tetragonal Sc<sub>4</sub>Sr<sub>2</sub>As<sub>3</sub>O<sub>2</sub> [I4/mmm] by r²SCAN => per-atom electron population of the occupied O(2p) states 5.0, O 2p-band center vs. E<sub>F</sub> (occupied states) -6.16 eV
hexagonal CuLaGe [P6<sub>3</sub>/mmc] by r²SCAN => per-atom electron population of the occupied Ge(4s) states 1.4, Ge 4s-band center vs. E<sub>F</sub> (occupied states) -8.56 eV, per-atom electron population of the occupied Ge(4p) states 3.3, Ge 4p-band center vs. E<sub>F</sub> (occupied states) -2.20 eV
tetragonal Ga<sub>3</sub>AuPd<sub>4</sub>Ca<sub>2</sub> [P-4m2] by r²SCAN => per-atom electron population of the occupied Ga(4p) states 2.3, Ga 4p-band center vs. E<sub>F</sub> (occupied states) -2.98 eV
Ba2Pd(AsO4)2 [C2/m] by r²SCAN => per-atom electron population of the occupied Ba(5p) states 5.9, Ba 5p-band center vs. VBM (occupied states) -11.03 eV, per-atom electron population of the occupied Pd(4d) states 8.5, Pd 4d-band center vs. VBM (occupied states) -1.29 eV, per-atom electron population of the occupied As(4s) states 0.5, As 4s-band center vs. VBM (occupied states) -8.86 eV
orthorhombic NaCsSe<sub>3</sub> [Cmc2<sub>1</sub>] by r2SCAN+rVV10 => per-atom electron population of the occupied Cs(5p) states 6.0, Cs 5p-band center vs. VBM (occupied states) -8.20 eV, per-atom electron population of the occupied Se(4p) states 4.5, Se 4p-band center vs. VBM (occupied states) -2.21 eV
Ce(CO3)F [P-62c] by r2SCAN+U => per-atom electron population of the occupied O(2p) states 4.7, O 2p-band center vs. VBM (occupied states) -5.07 eV, per-atom electron population of the occupied F(2p) states 5.5, F 2p-band center vs. VBM (occupied states) -5.77 eV
monoclinic Sn<sub>2</sub>Ga<sub>4</sub>Sr [C2/c] by r²SCAN => per-atom electron population of the occupied Ga(4s) states 1.2, Ga 4s-band center vs. E<sub>F</sub> (occupied states) -6.34 eV, per-atom electron population of the occupied Ga(4p) states 2.2, Ga 4p-band center vs. E<sub>F</sub> (occupied states) -3.39 eV, per-atom electron population of the occupied Sn(5s) states 1.4, Sn 5s-band center vs. E<sub>F</sub> (occupied states) -7.10 eV
C10H15N3O8 [P1] by r2SCAN+rVV10 => per-atom electron population of the occupied N(2p) states 3.7, N 2p-band center vs. VBM (occupied states) -6.48 eV
Ag6TaVS8 [P-4m2] by r2SCAN+rVV10 => per-atom electron population of the occupied Ag(4d) states 9.7, Ag 4d-band center vs. VBM (occupied states) -3.90 eV, per-atom electron population of the occupied Ta(5d) states 3.8, per-atom electron population of the occupied V(3d) states 3.8, V 3d-band center vs. VBM (occupied states) -3.05 eV, per-atom electron population of the occupied S(3p) states 4.7
cubic Ni<sub>3</sub>Sb<sub>4</sub>O<sub>6</sub>F<sub>6</sub> [I-43m] by r2SCAN+U => per-atom electron population of the occupied O(2p) states 5.1, O 2p-band center vs. VBM (occupied states) -2.89 eV, per-atom electron population of the occupied F(2p) states 5.7, F 2p-band center vs. VBM (occupied states) -2.80 eV
hexagonal Fe<sub>2</sub>BaO<sub>4</sub> [P6<sub>3</sub>22] by r2SCAN+U => per-atom electron population of the occupied Ba(5p) states 5.9, Ba 5p-band center vs. VBM (occupied states) -11.01 eV, per-atom electron population of the occupied Fe(3d) states 5.8, Fe 3d-band center vs. VBM (occupied states) -4.42 eV, per-atom electron population of the occupied O(2p) states 5.2, O 2p-band center vs. VBM (occupied states) -2.08 eV
orthorhombic Ag<sub>3</sub>MgSc [Cmcm] by r²SCAN => per-atom electron population of the occupied Sc(3d) states 2.0, Sc 3d-band center vs. E<sub>F</sub> (occupied states) -1.75 eV, per-atom electron population of the occupied Ag(4d) states 9.8, Ag 4d-band center vs. E<sub>F</sub> (occupied states) -5.19 eV
monoclinic C<sub>10</sub>H<sub>11</sub>ClO<sub>3</sub> [Cc] by r2SCAN+rVV10 => per-atom electron population of the occupied C(2p) states 2.7, C 2p-band center vs. VBM (occupied states) -5.55 eV, per-atom electron population of the occupied H(1s) states 0.7, H 1s-band center vs. VBM (occupied states) -5.87 eV, per-atom electron population of the occupied O(2p) states 4.2, O 2p-band center vs. VBM (occupied states) -4.88 eV
MgCoIn2 [Imm2] by r²SCAN => per-atom electron population of the occupied Co(3d) states 8.0, Co 3d-band center vs. E<sub>F</sub> (occupied states) -1.71 eV, per-atom electron population of the occupied In(5s) states 1.2, In 5s-band center vs. E<sub>F</sub> (occupied states) -5.71 eV, per-atom electron population of the occupied In(5p) states 2.4, In 5p-band center vs. E<sub>F</sub> (occupied states) -3.01 eV
orthorhombic In<sub>4</sub>Au<sub>2</sub>YCa [Amm2] by r²SCAN => per-atom electron population of the occupied Y(4d) states 2.1, Y 4d-band center vs. E<sub>F</sub> (occupied states) -2.40 eV, per-atom electron population of the occupied Au(5d) states 9.6, Au 5d-band center vs. E<sub>F</sub> (occupied states) -5.31 eV, per-atom electron population of the occupied In(5s) states 1.2, In 5s-band center vs. E<sub>F</sub> (occupied states) -6.11 eV
monoclinic YKSiSe<sub>4</sub> [P2<sub>1</sub>] by r2SCAN+rVV10 => per-atom electron population of the occupied K(3p) states 6.0, K 3p-band center vs. VBM (occupied states) -13.24 eV, per-atom electron population of the occupied Y(4d) states 1.7, per-atom electron population of the occupied Si(3p) states 2.3, per-atom electron population of the occupied Se(4p) states 4.7, Se 4p-band center vs. VBM (occupied states) -1.87 eV